Calculated properties

1. CaPbSb2I4 [P3m1]: r²SCAN+rVV10, averaged at 300 K mean hole mass 1.61 mₑ